CaSrZr2O6 (Amm2, no. 38) | PBEsol | electron effective mass: 0.84 m₀